Relaxed structures from a DFT study of the reaction O-H* + O-SiI3* → (O)2SiI2* + HI (later ligand exchange; following O-H* + SiI4 → O-SiI3* + HI; the grafted Si is bonded to one O of the surface) on amorphous SiO2 with 4.1 OH per nm²

They can include metastable forms and reference structures, such as a clean host or a free molecule. Learned potentials proposed many of the starting structures, and made any amorphous part.

A slab (H11I3O60Si30), relaxed in r2SCAN+rVV10 with the first 34 atoms held:
104
Lattice="12.0481 0 0 -0.1842 12.0409 0 0 0 25" pbc="T T F"
H 6.495 8.504 6
H 1.397 2.37 6.221
H 5.891 4.253 6.189
H 11.44 11.547 6.235
O 0.269 11.591 6.618
O 0.771 2.226 6.933
O 8.161 3.645 7.092
H 10.633 4.226 7.212
Si 6.606 3.958 7.436
Si 6.571 8.685 7.449
Si 0.771 0.764 7.654
O 7.192 10.182 7.744
H 2.94 4.14 7.884
Si 9.444 3.98 8.027
O 5.941 2.668 8.148
O 7.549 7.546 8.092
O 5.076 8.57 8.086
O 2.237 0.405 8.21
O 6.488 5.182 8.481
O 9.145 0.083 8.704
O 11.695 0.874 8.784
O 9.067 5.368 8.81
O 3.884 10.753 8.875
O 9.703 2.679 8.951
Si 7.654 6.183 8.968
Si 7.948 10.878 9.001
Si 3.326 0.06 9.347
Si 10.2 1.178 9.301
Si 4.285 9.267 9.312
O 8.806 9.659 9.647
O 2.968 8.441 9.835
O 6.863 11.426 10.101
O 5.329 9.28 10.562
O 2.308 11.819 10.685
Si 3.007 4.29 9.332
O 2.984 5.885 9.477
O 4.471 1.165 9.661
Si 5.366 2.517 9.671
O 4.382 3.748 9.987
O 1.8 3.573 10.149
O 7.323 6.42 10.537
Si 2.842 7.025 10.581
O 6.53 2.626 10.812
O 10.348 1.089 10.903
Si 9.206 9.47 11.21
O 1.402 6.812 11.304
O 10.7 9.982 11.47
O 11.732 3.263 11.573
O 4.132 7.029 11.578
Si 1.3 3.306 11.67
O 9.003 7.96 11.719
Si 7.112 11.486 11.703
O 9.048 3.171 11.787
Si 10.454 2.345 11.931
Si 4.958 8.403 11.91
O 7.956 0.86 12.046
Si 7.61 2.435 12.015
Si 7.654 7.087 11.965
Si 2.018 0.285 12.143
O 8.193 10.364 12.098
O 1.964 1.919 12.225
O 0.339 11.792 12.366
O 6.405 8 12.489
O 1.703 4.581 12.623
O 5.87 11.3 12.721
Si 1.186 6.122 12.762
O 3.959 9.258 12.843
Si 11.438 10.568 12.782
O 7.937 6.054 13.172
O 0.265 9.316 13.317
O 2.777 11.633 13.27
O 10.721 1.798 13.419
O 11.722 6.125 13.383
O 7.133 2.763 13.527
O 1.965 7.169 13.745
O 10.351 11.19 13.832
Si 3.38 10.284 13.954
Si 1.186 8.477 14.358
Si 5.967 11.264 14.372
Si 10.304 0.644 14.477
H 8.037 10.411 14.494
Si 8.229 6.468 14.726
O 8.758 0.95 14.833
O 9.709 7.157 14.775
O 6.233 0.719 14.932
Si 7.386 1.846 14.873
Si 11.219 6.64 14.854
O 2.291 9.515 14.885
O 7.155 10.258 14.854
O 4.59 10.663 14.935
H 7.057 8.375 15.133
O 7.125 7.434 15.361
O 0.136 7.826 15.414
O 8.297 5.105 15.618
O 11.248 0.643 15.781
O 11.27 5.397 15.913
I 1.829 3.308 16.029
H 7.472 3.692 16.063
H 9.115 4.975 16.112
O 7.279 2.744 16.188
H 11.127 1.328 16.448
Si 0.099 4.654 17.059
I 10.504 3.247 18.218
I 1.053 6.256 18.603

A slab (H11I3O60Si30), relaxed in r2SCAN+rVV10 with the first 34 atoms held:
104
Lattice="12.0481 0 0 -0.1842 12.0409 0 0 0 25" pbc="T T F"
H 6.495 8.504 6
H 1.397 2.37 6.221
H 5.891 4.253 6.189
H 11.44 11.547 6.235
O 0.269 11.591 6.618
O 0.771 2.226 6.933
O 8.161 3.645 7.092
H 10.633 4.226 7.212
Si 6.606 3.958 7.436
Si 6.571 8.685 7.449
Si 0.771 0.764 7.654
O 7.192 10.182 7.744
H 2.94 4.14 7.884
Si 9.444 3.98 8.027
O 5.941 2.668 8.148
O 7.549 7.546 8.092
O 5.076 8.57 8.086
O 2.237 0.405 8.21
O 6.488 5.182 8.481
O 9.145 0.083 8.704
O 11.695 0.874 8.784
O 9.067 5.368 8.81
O 3.884 10.753 8.875
O 9.703 2.679 8.951
Si 7.654 6.183 8.968
Si 7.948 10.878 9.001
Si 3.326 0.06 9.347
Si 10.2 1.178 9.301
Si 4.285 9.267 9.312
O 8.806 9.659 9.647
O 2.968 8.441 9.835
O 6.863 11.426 10.101
O 5.329 9.28 10.562
O 2.308 11.819 10.685
Si 3.005 4.289 9.333
O 2.978 5.884 9.48
O 4.471 1.166 9.662
Si 5.366 2.517 9.671
O 4.381 3.749 9.986
O 1.799 3.568 10.147
O 7.322 6.42 10.537
Si 2.84 7.026 10.582
O 6.53 2.629 10.813
O 10.351 1.09 10.902
Si 9.207 9.471 11.21
O 1.401 6.816 11.309
O 10.702 9.979 11.468
O 11.732 3.263 11.576
O 4.132 7.029 11.577
Si 1.3 3.305 11.669
O 9.003 7.96 11.718
Si 7.114 11.486 11.703
O 9.05 3.172 11.789
Si 10.455 2.344 11.934
Si 4.958 8.403 11.91
O 7.959 0.861 12.04
Si 7.611 2.435 12.015
Si 7.653 7.087 11.964
Si 2.019 0.285 12.143
O 8.196 10.366 12.098
O 1.965 1.918 12.226
O 0.342 11.788 12.367
O 6.405 8.001 12.489
O 1.707 4.581 12.62
O 5.873 11.304 12.724
Si 1.188 6.121 12.765
O 3.959 9.259 12.842
Si 11.443 10.562 12.78
O 7.936 6.055 13.172
O 0.271 9.309 13.312
O 2.78 11.635 13.27
O 10.722 1.792 13.42
O 11.726 6.121 13.39
O 7.136 2.758 13.528
O 1.969 7.164 13.751
O 10.358 11.182 13.832
Si 3.381 10.285 13.954
Si 1.189 8.476 14.358
Si 5.968 11.266 14.375
Si 10.306 0.635 14.475
H 8.039 10.417 14.505
Si 8.231 6.471 14.725
O 8.757 0.933 14.821
O 9.71 7.162 14.771
O 6.234 0.719 14.941
Si 7.394 1.84 14.873
Si 11.218 6.643 14.856
O 2.292 9.516 14.885
O 7.155 10.258 14.857
O 4.591 10.662 14.935
H 7.058 8.378 15.134
O 7.126 7.437 15.361
O 0.137 7.828 15.414
O 8.301 5.108 15.616
O 11.244 0.635 15.783
O 11.259 5.403 15.92
I 1.784 3.276 15.998
H 7.494 3.688 16.059
H 9.116 4.988 16.119
O 7.313 2.739 16.19
H 11.124 1.324 16.446
Si 0.087 4.642 17.055
I 10.484 3.247 18.218
I 1.078 6.223 18.597

A slab (H11I3O60Si30), relaxed in r2SCAN+rVV10 with the first 34 atoms held:
104
Lattice="12.0481 0 0 -0.1842 12.0409 0 0 0 25" pbc="T T F"
H 6.495 8.504 6
H 1.397 2.37 6.221
H 5.891 4.253 6.189
H 11.44 11.547 6.236
O 0.269 11.59 6.618
O 0.771 2.226 6.933
O 8.161 3.645 7.092
H 10.634 4.226 7.212
Si 6.606 3.958 7.436
Si 6.571 8.685 7.449
Si 0.771 0.764 7.654
O 7.192 10.182 7.744
H 2.94 4.14 7.884
Si 9.444 3.98 8.027
O 5.941 2.668 8.148
O 7.549 7.546 8.092
O 5.076 8.57 8.086
O 2.237 0.405 8.21
O 6.488 5.182 8.481
O 9.145 0.083 8.704
O 11.695 0.874 8.784
O 9.067 5.368 8.81
O 3.884 10.753 8.875
O 9.703 2.679 8.951
Si 7.654 6.183 8.968
Si 7.948 10.878 9
Si 3.326 0.06 9.346
Si 10.2 1.178 9.301
Si 4.285 9.267 9.312
O 8.806 9.659 9.647
O 2.968 8.441 9.835
O 6.863 11.426 10.101
O 5.329 9.28 10.562
O 2.308 11.819 10.685
Si 3.006 4.29 9.332
O 2.982 5.885 9.478
O 4.471 1.166 9.661
Si 5.366 2.517 9.671
O 4.381 3.749 9.987
O 1.8 3.571 10.148
O 7.323 6.421 10.536
Si 2.841 7.025 10.581
O 6.529 2.626 10.813
O 10.349 1.09 10.903
Si 9.206 9.471 11.21
O 1.402 6.813 11.306
O 10.7 9.982 11.47
O 11.732 3.264 11.572
O 4.133 7.029 11.577
Si 1.3 3.306 11.669
O 9.004 7.96 11.719
Si 7.112 11.485 11.703
O 9.048 3.172 11.784
Si 10.454 2.346 11.931
Si 4.958 8.402 11.91
O 7.956 0.859 12.047
Si 7.61 2.435 12.015
Si 7.655 7.087 11.964
Si 2.018 0.285 12.143
O 8.194 10.364 12.097
O 1.964 1.919 12.225
O 0.34 11.79 12.368
O 6.406 8 12.489
O 1.705 4.581 12.623
O 5.871 11.297 12.721
Si 1.187 6.122 12.764
O 3.958 9.257 12.843
Si 11.438 10.568 12.783
O 7.938 6.054 13.171
O 0.262 9.315 13.319
O 2.779 11.634 13.269
O 10.72 1.799 13.418
O 11.724 6.123 13.388
O 7.136 2.764 13.528
O 1.966 7.169 13.746
O 10.35 11.191 13.831
Si 3.381 10.284 13.954
Si 1.186 8.478 14.359
Si 5.968 11.263 14.372
Si 10.306 0.645 14.476
H 8.042 10.419 14.513
Si 8.232 6.465 14.725
O 8.761 0.952 14.838
O 9.711 7.158 14.775
O 6.236 0.718 14.93
Si 7.388 1.846 14.874
Si 11.22 6.64 14.857
O 2.291 9.517 14.884
O 7.155 10.257 14.857
O 4.591 10.662 14.935
H 7.058 8.369 15.135
O 7.127 7.428 15.363
O 0.138 7.826 15.416
O 8.304 5.098 15.611
O 11.255 0.643 15.777
O 11.269 5.4 15.919
I 1.837 3.323 16.039
H 7.472 3.69 16.063
H 9.111 4.981 16.125
O 7.274 2.744 16.189
H 11.143 1.331 16.442
Si 0.097 4.658 17.066
I 10.503 3.24 18.215
I 1.035 6.259 18.621

A slab (H10I2O60Si30), relaxed in r2SCAN+rVV10 with the first 34 atoms held:
102
Lattice="12.0481 0 0 -0.1842 12.0409 0 0 0 25" pbc="T T F"
H 6.495 8.504 6
H 1.397 2.37 6.221
H 5.891 4.253 6.189
H 11.44 11.547 6.236
O 0.269 11.59 6.618
O 0.771 2.226 6.933
O 8.161 3.645 7.092
H 10.634 4.226 7.212
Si 6.606 3.958 7.436
Si 6.571 8.685 7.449
Si 0.771 0.764 7.654
O 7.192 10.182 7.744
H 2.94 4.14 7.884
Si 9.444 3.98 8.027
O 5.941 2.668 8.148
O 7.549 7.546 8.092
O 5.076 8.57 8.086
O 2.237 0.405 8.21
O 6.488 5.182 8.481
O 9.145 0.083 8.704
O 11.695 0.874 8.784
O 9.067 5.368 8.81
O 3.884 10.753 8.875
O 9.703 2.679 8.951
Si 7.654 6.183 8.968
Si 7.948 10.878 9
Si 3.326 0.06 9.346
Si 10.2 1.178 9.301
Si 4.285 9.267 9.312
O 8.806 9.659 9.647
O 2.968 8.441 9.835
O 6.863 11.426 10.101
O 5.329 9.28 10.562
O 2.308 11.819 10.685
Si 3.017 4.301 9.331
O 3.01 5.897 9.467
O 4.469 1.165 9.659
Si 5.363 2.515 9.665
O 4.387 3.75 9.987
O 1.81 3.606 10.161
O 7.328 6.4 10.544
Si 2.844 7.024 10.581
O 6.538 2.615 10.789
O 10.355 1.098 10.901
Si 9.197 9.469 11.215
O 1.404 6.79 11.296
O 11.736 3.288 11.547
O 10.682 9.994 11.497
O 4.127 7.036 11.586
O 9.051 3.189 11.747
Si 1.303 3.325 11.676
O 8.997 7.953 11.713
Si 7.113 11.494 11.702
Si 10.46 2.372 11.908
Si 4.96 8.406 11.913
O 7.972 0.865 12.046
Si 7.622 2.44 11.984
Si 7.654 7.073 11.97
Si 2.012 0.294 12.14
O 8.176 10.356 12.1
O 1.957 1.928 12.214
O 0.331 11.808 12.368
O 6.406 7.988 12.488
O 1.692 4.584 12.657
O 5.869 11.329 12.719
Si 1.185 6.133 12.771
Si 11.418 10.6 12.803
O 3.98 9.272 12.853
O 7.936 6.058 13.207
O 2.776 11.642 13.261
O 10.717 1.848 13.402
O 11.725 6.144 13.398
O 0.243 9.353 13.353
O 7.136 2.799 13.483
O 1.964 7.206 13.724
O 10.329 11.249 13.841
Si 3.389 10.304 13.955
Si 1.188 8.503 14.365
Si 5.971 11.3 14.369
Si 10.306 0.712 14.477
H 8.042 10.434 14.475
Si 8.258 6.57 14.724
O 9.706 7.327 14.657
Si 7.372 1.909 14.844
Si 11.19 6.71 14.837
O 6.249 0.756 14.92
O 8.773 1.06 14.866
O 2.303 9.534 14.885
O 7.164 10.299 14.853
O 4.596 10.699 14.935
H 7.052 8.44 15.164
O 7.124 7.491 15.365
O 0.154 7.838 15.425
O 8.484 5.286 15.748
O 11.288 0.729 15.753
O 11.078 5.498 15.925
H 7.407 3.794 16.002
O 7.166 2.864 16.111
H 11.226 1.477 16.357
Si 9.739 5.263 16.82
I 9.963 3.176 18.019
I 9.449 7.054 18.431

A slab (H10I2O60Si30), relaxed in r2SCAN+rVV10 with the first 34 atoms held:
102
Lattice="12.0481 0 0 -0.1842 12.0409 0 0 0 25" pbc="T T F"
H 6.495 8.504 6
H 1.397 2.37 6.221
H 5.891 4.253 6.189
H 11.44 11.547 6.236
O 0.269 11.59 6.618
O 0.771 2.226 6.933
O 8.161 3.645 7.092
H 10.634 4.226 7.212
Si 6.606 3.958 7.436
Si 6.571 8.685 7.449
Si 0.771 0.764 7.654
O 7.192 10.182 7.744
H 2.94 4.14 7.884
Si 9.444 3.98 8.027
O 5.941 2.668 8.148
O 7.549 7.546 8.092
O 5.076 8.57 8.086
O 2.237 0.405 8.21
O 6.488 5.182 8.481
O 9.145 0.083 8.704
O 11.695 0.874 8.784
O 9.067 5.368 8.81
O 3.884 10.753 8.875
O 9.703 2.679 8.951
Si 7.654 6.183 8.968
Si 7.948 10.878 9
Si 3.326 0.06 9.346
Si 10.2 1.178 9.301
Si 4.285 9.267 9.312
O 8.806 9.659 9.647
O 2.968 8.441 9.835
O 6.863 11.426 10.101
O 5.329 9.28 10.562
O 2.308 11.819 10.685
Si 3.017 4.301 9.332
O 3.01 5.897 9.469
O 4.469 1.165 9.66
Si 5.365 2.515 9.666
O 4.388 3.75 9.987
O 1.81 3.607 10.163
O 7.329 6.401 10.544
Si 2.844 7.025 10.582
O 6.542 2.614 10.788
O 10.357 1.095 10.901
Si 9.195 9.467 11.214
O 1.405 6.793 11.3
O 10.681 10 11.487
O 11.737 3.282 11.552
O 4.128 7.036 11.587
Si 1.304 3.328 11.679
O 8.998 7.953 11.712
Si 7.113 11.494 11.702
O 9.056 3.182 11.758
Si 10.464 2.363 11.915
Si 4.962 8.405 11.913
O 7.974 0.863 12.045
Si 7.623 2.439 11.986
Si 7.656 7.071 11.973
Si 2.015 0.299 12.137
O 8.178 10.357 12.102
O 1.963 1.931 12.217
O 0.332 11.816 12.37
O 6.409 7.99 12.486
O 1.689 4.587 12.66
O 5.868 11.328 12.719
Si 1.182 6.137 12.776
Si 11.421 10.6 12.79
O 3.978 9.273 12.851
O 7.936 6.055 13.206
O 0.257 9.359 13.332
O 2.774 11.647 13.264
O 10.731 1.83 13.405
O 11.724 6.158 13.401
O 7.131 2.796 13.481
O 1.969 7.208 13.728
O 10.346 11.241 13.85
Si 3.391 10.306 13.951
Si 1.189 8.506 14.356
Si 5.972 11.301 14.37
Si 10.298 0.71 14.486
H 8.034 10.413 14.453
O 9.698 7.34 14.647
Si 8.257 6.566 14.728
Si 7.368 1.914 14.849
Si 11.18 6.724 14.841
O 6.248 0.757 14.921
O 8.769 1.061 14.861
O 2.295 9.548 14.882
O 7.162 10.298 14.852
O 4.594 10.702 14.935
H 7.046 8.432 15.169
O 7.111 7.482 15.357
O 0.144 7.864 15.415
O 8.491 5.288 15.748
O 11.178 0.819 15.834
H 11.976 0.296 15.921
O 11.078 5.523 15.931
H 7.431 3.789 16.023
O 7.149 2.868 16.11
Si 9.743 5.264 16.834
I 9.962 3.192 18.005
I 9.443 7.099 18.405

A slab (H10I2O60Si30), relaxed in r2SCAN+rVV10 with the first 34 atoms held:
102
Lattice="12.0481 0 0 -0.1842 12.0409 0 0 0 25" pbc="T T F"
H 6.495 8.504 6
H 1.397 2.37 6.221
H 5.891 4.253 6.189
H 11.44 11.547 6.236
O 0.269 11.59 6.618
O 0.771 2.226 6.933
O 8.161 3.645 7.092
H 10.634 4.226 7.212
Si 6.606 3.958 7.436
Si 6.571 8.685 7.449
Si 0.771 0.764 7.654
O 7.192 10.182 7.744
H 2.94 4.14 7.884
Si 9.444 3.98 8.027
O 5.941 2.668 8.148
O 7.549 7.546 8.092
O 5.076 8.57 8.086
O 2.237 0.405 8.21
O 6.488 5.182 8.481
O 9.145 0.083 8.704
O 11.695 0.874 8.784
O 9.067 5.368 8.81
O 3.884 10.753 8.875
O 9.703 2.679 8.951
Si 7.654 6.183 8.968
Si 7.948 10.878 9
Si 3.326 0.06 9.346
Si 10.2 1.178 9.301
Si 4.285 9.267 9.312
O 8.806 9.659 9.647
O 2.968 8.441 9.835
O 6.863 11.426 10.101
O 5.329 9.28 10.562
O 2.308 11.819 10.685
Si 3.011 4.3 9.332
O 2.996 5.895 9.469
O 4.469 1.167 9.66
Si 5.363 2.518 9.669
O 4.384 3.753 9.985
O 1.806 3.599 10.162
O 7.324 6.405 10.54
Si 2.843 7.025 10.583
O 6.524 2.62 10.815
O 10.343 1.092 10.902
Si 9.206 9.467 11.21
O 1.407 6.795 11.309
O 10.695 9.986 11.483
O 11.731 3.275 11.553
O 4.134 7.03 11.579
Si 1.299 3.319 11.678
O 8.999 7.954 11.707
Si 7.115 11.486 11.7
O 9.041 3.181 11.754
Si 10.451 2.364 11.911
Si 4.961 8.402 11.911
Si 7.611 2.443 12.009
Si 7.656 7.075 11.967
Si 2.015 0.292 12.141
O 7.946 0.863 12.071
O 8.196 10.366 12.097
O 1.958 1.925 12.219
O 0.333 11.805 12.369
O 6.409 7.994 12.486
O 1.687 4.579 12.658
O 5.866 11.281 12.704
Si 1.186 6.13 12.781
O 3.967 9.26 12.847
Si 11.431 10.585 12.792
O 7.94 6.05 13.188
O 0.264 9.341 13.332
O 2.781 11.638 13.262
O 10.702 1.833 13.403
O 11.727 6.141 13.409
O 7.161 2.798 13.526
O 1.969 7.193 13.742
O 10.338 11.223 13.836
Si 3.386 10.293 13.952
Si 1.191 8.497 14.366
Si 5.976 11.26 14.35
Si 10.324 0.683 14.475
H 8.049 10.398 14.466
O 9.701 7.331 14.646
Si 8.261 6.543 14.714
Si 11.183 6.718 14.843
O 7.171 10.27 14.847
O 6.261 0.722 14.882
O 8.793 1.019 14.897
Si 7.394 1.869 14.853
O 2.301 9.533 14.889
O 4.601 10.674 14.93
H 7.051 8.404 15.157
O 7.119 7.457 15.357
O 0.145 7.853 15.424
O 11.331 0.697 15.732
O 8.513 5.266 15.707
O 11.091 5.517 15.948
O 7.191 2.843 16.114
H 11.313 1.466 16.312
Si 9.723 5.239 16.788
H 7.318 2.474 16.99
I 10.033 3.134 17.982
I 9.383 6.964 18.467

A slab (H10I2O60Si30), relaxed in r2SCAN+rVV10 with the first 34 atoms held:
102
Lattice="12.0481 0 0 -0.1842 12.0409 0 0 0 25" pbc="T T F"
H 6.495 8.504 6
H 1.397 2.37 6.221
H 5.891 4.253 6.189
H 11.44 11.547 6.236
O 0.269 11.59 6.618
O 0.771 2.226 6.933
O 8.161 3.645 7.092
H 10.634 4.226 7.212
Si 6.606 3.958 7.436
Si 6.571 8.685 7.449
Si 0.771 0.764 7.654
O 7.192 10.182 7.744
H 2.94 4.14 7.884
Si 9.444 3.98 8.027
O 5.941 2.668 8.148
O 7.549 7.546 8.092
O 5.076 8.57 8.086
O 2.237 0.405 8.21
O 6.488 5.182 8.481
O 9.145 0.083 8.704
O 11.695 0.874 8.784
O 9.067 5.368 8.81
O 3.884 10.753 8.875
O 9.703 2.679 8.951
Si 7.654 6.183 8.968
Si 7.948 10.878 9
Si 3.326 0.06 9.346
Si 10.2 1.178 9.301
Si 4.285 9.267 9.312
O 8.806 9.659 9.647
O 2.968 8.441 9.835
O 6.863 11.426 10.101
O 5.329 9.28 10.562
O 2.308 11.819 10.685
Si 3.016 4.301 9.331
O 3.007 5.897 9.468
O 4.469 1.166 9.659
Si 5.363 2.515 9.665
O 4.387 3.751 9.986
O 1.81 3.605 10.161
O 7.328 6.4 10.544
Si 2.844 7.025 10.581
O 6.537 2.616 10.791
O 10.354 1.097 10.902
Si 9.198 9.469 11.214
O 1.403 6.793 11.298
O 11.735 3.286 11.546
O 10.684 9.993 11.495
O 4.128 7.035 11.586
O 9.05 3.188 11.745
Si 1.302 3.324 11.676
O 8.997 7.953 11.712
Si 7.114 11.493 11.702
Si 10.459 2.371 11.907
Si 4.96 8.406 11.913
O 7.969 0.865 12.048
Si 7.621 2.441 11.985
Si 7.654 7.074 11.97
Si 2.012 0.295 12.139
O 8.179 10.357 12.099
O 1.958 1.928 12.214
O 0.33 11.809 12.368
O 6.406 7.989 12.488
O 1.69 4.584 12.657
O 5.87 11.323 12.719
Si 1.184 6.134 12.773
Si 11.419 10.599 12.801
O 3.978 9.271 12.853
O 7.937 6.057 13.205
O 2.776 11.642 13.261
O 10.714 1.849 13.402
O 11.723 6.146 13.398
O 0.246 9.353 13.35
O 7.141 2.8 13.486
O 1.964 7.204 13.728
O 10.33 11.247 13.84
Si 3.388 10.303 13.955
Si 1.188 8.504 14.366
Si 5.971 11.297 14.369
Si 10.309 0.71 14.476
H 8.047 10.442 14.502
Si 8.257 6.567 14.724
O 9.704 7.327 14.658
Si 7.375 1.906 14.846
Si 11.188 6.713 14.837
O 6.251 0.755 14.916
O 8.775 1.055 14.869
O 2.303 9.534 14.886
O 7.162 10.296 14.859
O 4.596 10.698 14.935
H 7.049 8.432 15.167
O 7.12 7.483 15.366
O 0.151 7.842 15.425
O 11.296 0.725 15.749
O 8.486 5.281 15.744
O 11.079 5.499 15.924
H 7.401 3.789 16.006
O 7.169 2.858 16.115
H 11.245 1.478 16.348
Si 9.74 5.259 16.818
I 9.971 3.171 18.012
I 9.442 7.045 18.432
